Calculated properties

| Compound | Space group | System | Method | Remark | Result |
|---|---|---|---|---|---|
| amorphous AlN | - | one Kr atom, at one cell's bottleneck, centred 0.98 Å from the nearest atom of the undisturbed glass, closest contact Kr to Al 2.46 Å | r2SCAN+rVV10 | not checked against measurements; a learned potential made the glass; bonds of the glass change; a lower path may be missing | activation energy of permeability (peak of the lowest-barrier path across the glass, gas-phase reference) 9.24 eV; diffusion activation energy E_D (maximum along the most favourable pathway through the glass, measured from the most stable site) 5.59 eV; ZPE correction to the activation energy of permeation 0.02 eV |
| atomic H adsorbed on aminated monoclinic HfO2(001), with 3.8 bridging NH2 and 3.8 bridging OH per nm² | - | coverage 0.95 per nm² | r2SCAN+rVV10 | a self-trapped state could be lower; the gap nearly closes, so it's sensitive to the cell and method; the surface is metastable, as it has a lower form; a bond of the surface opens | length of the shortest adsorbate-to-surface H-N bond 1.03 Å |
| the gas-phase reaction Al(CH2CHCH2)(C2H5)2 → AlH(CH2CHCH2)(C2H5) + C2H4 | - | - | ωB97M(2)//PBE0-D3(BJ) | the same calculation in ωB97M-V missed its lab check on main-group barriers; a bond opens before this saddle, over an unknown barrier | activation enthalpy ΔH‡ at 298 K, one step 137.4 kJ mol⁻¹ |
| a-SiO2 slab with 4.1 surface OH per nm² | - | HfCl4 adsorbed on a full inhibitor layer of 1,2,4-triazole (bound by triazole + OH* → C2H2N3* + H2O; 3.4 per nm²), less one molecule per cell,, 1.45 nm² cell, gas at 10 Pa | transition-state theory on HSE06-D3(BJ)//r2SCAN+rVV10 | not checked against measurements; one patch of a glass that a learned potential made; the slab has a lower form; with estimated vibrations | base-10 logarithm of the equilibrium fractional coverage of the intact adsorbate at 250 °C, without reactions 0.0 |
| bare rutile TiO2(110) | - | ordered monolayer of the phosphonic acid C12H27O3P (R-PO(OH)2 → RPO3H* + H*, R = dodecyl, H* on a surface anion) | rev-vdW-DF2 | not checked against measurements; sensitive to the slab's thickness; a small difference, which magnifies errors; at one density or more, not every molecule is bonded to the surface; at one density or more, protons moved, so the layer isn't quite the equation's product | reaction energy ΔE_r per molecule inserted into the monolayer (from 3.49 to 5.23 molecules/nm², negative if downhill) -1.8 eV |
| clean (0001) surface of titanium | - | etch step NF3(g) → 3 F (each on 3 Ti) + N (on 3 Ti) (NF3 breaking its N-F bond), 1.19 nm² cell | RPBE//r2SCAN+rVV10 | not checked against measurements; its electronic state is in doubt; r2SCAN+rVV10's magnetism here may be an artefact | adsorption energy before reaction (negative if bound) 0.13 eV; product energy with respect to the separated reactants -15.62 eV |
| InP | F-43m | antiphase boundary on (110), after sliding sideways from the ideal structure, under 2% compressive biaxial strain in the plane, repeated every 30 Å | r²SCAN | not checked against measurements | computed band-gap shrinkage 0.295 eV; VBM shift relative to the perfect crystal 0.235 eV; CBM shift relative to the perfect crystal -0.060 eV |
| clean TiN(100) surface | - | reaction [C4H9S]* + MoOCl4 → Cl* + [C4H9S]MoOCl3* at a full inhibitor layer of butanethiol (bound by BuSH → C4H9S* + ½ H2; 5.6 per nm²), less one molecule per cell,, 1.78 nm² cell, gas at 10 Pa | transition-state theory on rev-vdW-DF2//r2SCAN+rVV10 | not checked against measurements; from a constrained structure, not a true saddle; in the adsorbed product the ligand only bridges to the surface; other bonds change too; the adsorbed precursor is ionized, so this holds only at about one per cell; the product can fall back, so it assumes a further step that takes 1 s; the reference layer relaxed to a lower form; the top may be a constrained point on the way into the layer; with estimated vibrations | log10 of the net turnover frequency in s⁻¹ at 250 °C, neglecting competing reactions -5.2; log10 of the net turnover frequency in s⁻¹ at 400 °C, neglecting competing reactions -7.3; log10 of the net turnover frequency in s⁻¹ at 550 °C, neglecting competing reactions -8.6 |
| a-InGaZnO4 at a low density of 4.75 g/cm³ | - | O atom (bonded to 1 In, 1 Ga and 1 Zn at 1.84 to 2.16 Å), defect-free, quenched sample 3 | r²SCAN | such values missed their lab check; a learned potential made the glass | ¹⁷O QCC (C_Q) 4.24 MHz; η (EFG) 0.28 |
| gas-phase dissociative ionization e⁻ + GeCl2(NHMe2) → GeCl(NHMe2)⁺ + Cl + 2 e⁻ | - | - | B2GP-PLYP-D3(BJ)//ωB97X-D3(BJ) | not checked against measurements | thermodynamic energy threshold E_thr at 0 K 10.15 eV |
| SiH2F2 on the (110) surface of tungsten | - | - | detailed balance with unit sticking on rev-vdW-DF2 | this method missed its lab check on binding energies | common logarithm of the desorption rate coefficient k_des in s⁻¹ at 200 °C -7.1; common logarithm of the desorption rate coefficient k_des in s⁻¹ at 300 °C -3.0; common logarithm of the desorption rate coefficient k_des in s⁻¹ at 400 °C -0.1 |
| surface reaction CH3CH(ads) → CH3(ads) + CH(ads) on Mo/N-terminated β-Mo2N(001) | - | - | harmonic transition-state theory on r2SCAN+rVV10//rev-vdW-DF2 | the same calculation in rev-vdW-DF2 missed its lab check on barriers | log10 of the forward rate constant in s⁻¹ at 200 °C 6.3; log10 of the forward rate constant in s⁻¹ at 300 °C 7.5; log10 of the forward rate constant in s⁻¹ at 400 °C 8.4; lg(k_rev/s⁻¹) at 300 °C, site-normalised, unit coverages 1.3 |
| gaseous Sc(NH2) | - | name: amidoscandium | binary-encounter-Bethe (BEB) theory on Hartree-Fock orbitals with an ωB97M-V threshold | not checked against measurements; its ionization threshold is unsure; Hartree-Fock's electronic state may differ from DFT's | electron-impact total ionization cross section (TICS) at 8 eV 1.04 Å²; electron-impact total ionization cross section (TICS) at 10 eV 2.05 Å²; electron-impact total ionization cross section (TICS) at 12 eV 2.99 Å²; electron-impact total ionization cross section (TICS) at 15 eV 4.14 Å²; electron-impact total ionization cross section (TICS) at 20 eV 5.60 Å²; electron-impact total ionization cross section (TICS) at 30 eV 7.09 Å² |
| AlHF2* dissociation to AlHF* + F* at the (110) surface of molybdenum | - | - | rev-vdW-DF2 | this method missed its lab check; a bond is so stretched that an adsorbate may be little more than its pieces | forward barrier E_a,fwd, referenced to the adsorbed reactant 0.58 eV |
| tetragonal perovskite BaTiO3 | - | aluminum in an interstitial position (Al_i) | HSE | the perfect host is probably unstable at 0 K; a lower state may be missing; a further charge may be stable; this method missed its lab check | upper limit of the stable charge-state range 3 e; lowest stable defect charge state 0.00 e |
| gaseous SnH2(NH2)2 | - | name: diamidodihydridotin | ωB97M-V//ωB97X-D3(BJ) | not checked against measurements | vertical ionization energy 9.14 eV; first adiabatic ionization energy 8.52 eV |
| Si at the Ru(0001)/N-terminated wurtzite AlN(000-1) coincidence interface | - | one solute atom per 0.76 nm², matched at 4:3 surface cells, rotated by 30°, AlN strained by 0.5% and 0.5% | GGA-PBEsol | the same calculation in r2SCAN missed its lab check; an idealized interface, with no sites tried inside the AlN | Rice-Wang change in work of separation per solute atom, solute on the Ru fracture surface (negative if embrittling) -0.44 eV |
| 4H-SiC | - | arsenic-carbon pair (As_Si–C_i), 4H polytype, charge 0, spin 1/2, on the hexagonal site of Si, about Cs symmetry, nucleus: C with 3 Si at 1.87 to 1.90 Å and 1 As at 1.90 Å, 3.0 Å from the atom with the most spin, mean of 2 alike | DD-PBE0 on HSE06 geometries | - | isotropic ¹³C hyperfine coupling constant 25.5 MHz; dipolar ¹³C hyperfine coupling constant T (A∥ = a_iso + 2T) 2.90 MHz; N↑ − N↓ in the atom's Voronoi cell 0.028 electrons |
| o-Hf0.5Zr0.5O2 (Pca2₁, polar) | - | (101) film at -3% biaxial strain, one quasi-random Hf16Zr16O64 cell, single domain, axis 1 the long one and 3 along the polarization as counted from fluorite | GGA-PBEsol | not checked against measurements | piezoelectric stress coefficient e33 -1.97 C m⁻²; piezoelectric stress coefficient e31 -1.47 C m⁻²; piezoelectric stress coefficient e32 -2.23 C m⁻²; piezoelectric stress coefficient e15 -0.25 C m⁻²; piezoelectric stress coefficient e24 0.70 C m⁻² |
| sapphire (Al2O3) | - | substitutional yttrium impurity at the aluminum site (YAl), charge +1, spin 1/2, about C1 symmetry, nucleus: O with 4 Al at 1.84 to 1.98 Å, 2.71 Å from the atom with the most spin | r2SCAN on HSE06 geometries | - | ¹⁷O NQCC 2.06 MHz; N↑ − N↓ in the atom's Voronoi cell 0.034 electrons |
| amorphous In-Ga-Zn-O (In:Ga:Zn = 1:1:2) | - | O atom (bonded to 1 In and 3 Zn; 3.20 Å from the defect) at interstitial H (charge -1; as a hydroxyl; nearest metals Zn at 2.3 Å, Zn at 2.3 Å, Ga at 2.5 Å, Ga at 2.8 Å and In at 3.0 Å) | LAK on r2SCAN geometries | such values missed their lab check; a learned potential made the glass; metals trap two of the electrons, and in HSE06 such forms are almost never as stable as charge +1 | ¹⁷O QCC (C_Q) -1.61 MHz |
| second intermediate in the aqueous cleavage of the Al-O bond of Al(OH)2(H2O)-OSi(OH)3 (a cluster model of a silicate of Al) by oxalic acid | - | 3 further explicit waters, etchant at 1 mol/L, a path on which the metal first binds the new group; at this point: with the bond whole and a new group other than water on the metal | B3LYP-D4/C-PCM | - | length of the Al–O bond to the leaving group 1.791 Å |
| α-GeSe | Pnma | substitutional nitrogen impurity at the selenium site (NSe) | G0W0@r2SCAN + r2SCAN+rVV10 relaxation energies | not converged with the cell's size; not checked against measurements | transition level ε(0/-1) measured from the VBM 0.17 eV |
| electron-induced dipolar dissociation of gaseous (SiF3)2O into F⁻ and rearranged SiF3OSiF2⁺ | - | parent molecule: hexafluorodisiloxane | B2GP-PLYP-D3(BJ)//ωB97X-D3(BJ) | not checked against measurements | thermodynamic energy threshold E_thr at 0 K 11.99 eV |